When intermetallic SrCa₂MgNi (P4/mmm, tetragonal) is calculated with r2SCAN meta-GGA, the average volume of strontium atoms by Bader partitioning is 30.5 Å³, the average volume of calcium atoms by Bader partitioning is 19.7 Å³, the average volume of magnesium atoms by Bader partitioning is 22.1 Å³ and the average volume of nickel atoms by Bader partitioning is 60.4 Å³.